Simulation summary

We ran DFT (r2SCAN) on a free-standing 0.63 nm thick (01-12) film of Al3Pt2 (space group P-3m1) (9-layer slab) and found that its optimized spacing between layers 1 and 2, counted from the top surface is 0.017 Å, its optimized spacing between layers 2 and 3, counted from the top surface is 0.213 Å and its optimized spacing between layers 3 and 4, counted from the top surface is 1.728 Å.